At the PBEsol ΔSCF on r2SCAN+rVV10 geometries level, a surface Ti atom (bonded to 5 O, and to I of the adsorbate; 0.6 Å below the adsorbate-free surface's top heavy atom) beside reacted SiH2I2 (split into H2ISi (on O and Ti) and I (on Ti)) on bare anatase TiO2(101) (coverage 0.86 per nm²) (remark: its lab check passed, but had no case like this; other products may be lower; less sure for a transition metal in a compound) shows a ΔBE(Ti 2p3/2) vs. the substrate peak of -0.20 eV.
At the PBEsol ΔSCF on r2SCAN+rVV10 geometries level, a surface Ti atom (bonded to 5 N, and to Cl of the adsorbate; 0.1 Å below the adsorbate-free surface's top heavy atom; one of 3 alike) beside the adsorbed product of the step ZrCl4 → ZrCl3* + Cl* on bare TiN(100) (coverage 0.86 per nm²) (remark: its lab check passed, but had no case like this; the product may have lower forms) shows a ΔBE(Ti 2p3/2) vs. the substrate peak of 0.05 eV.